With r2SCAN+rVV10, we obtain for La4AsTe2S (P2/m) a nearest neighbours (La–S) of 2.97 Å, a nearest neighbours (La–As) of 3.00 Å and a nearest neighbours (La–Te) of 3.25 Å.
With r2SCAN+rVV10, we obtain for C7H6BFO2 (P-1) a nearest neighbours (H–O) of 0.98 Å, a nearest neighbours (C–H) of 1.08 Å, a nearest neighbours (B–O) of 1.35 Å, a nearest neighbours (C–F) of 1.35 Å and a nearest neighbours (C–C) of 1.38 Å.
Calculations on KNp2Br6 (C2/m) with r2SCAN+rVV10 yield a nearest neighbours (Np–Br) of 2.91 Å and a nearest neighbours (K–Br) of 3.21 Å.
Calculations on Ga12Al6Ge (R-3) with DFT (r2SCAN) yield a nearest neighbours (Ga–Al) of 2.62 Å and a nearest neighbours (Ga–Ge) of 2.67 Å.
With DFT (r2SCAN), we obtain for Y3Mg4 (I4/mmm) a nearest neighbours (Mg–Mg) of 3.11 Å and a nearest neighbours (Y–Mg) of 3.37 Å.
Calculations on Na4ScSbO6 (C2) with DFT (r2SCAN) yield a nearest neighbours (Sb–O) of 2.01 Å, a nearest neighbours (Sc–O) of 2.13 Å and a nearest neighbours (Na–O) of 2.28 Å.
Calculations on Sc4Rh7Ge6 (Im-3m) with DFT (r2SCAN) yield a nearest neighbours (Rh–Ge) of 2.53 Å and a nearest neighbours (Sc–Rh) of 2.87 Å.
With DFT (r2SCAN), we obtain for NaFeAlH6 (P312) a nearest neighbours (Fe–H) of 1.58 Å, a nearest neighbours (Al–H) of 1.79 Å and a nearest neighbours (Na–H) of 2.20 Å.